Computed values

Calculations on orthorhombic SrAg2SiTe4 (I222) with r²SCAN+rVV10 yield a bulk modulus of 34 GPa. With r2SCAN, we obtain for USbAs (P4/nmm) a bulk modulus of 78 GPa. Calculations on tetragonal Y2CoInC (P4/mmm) with r2SCAN yield a bulk modulus of 95 GPa. Calculations on rhombohedral ScAu2Zn2Ga2 (R-3m) with r2SCAN yield a bulk modulus of 105 GPa.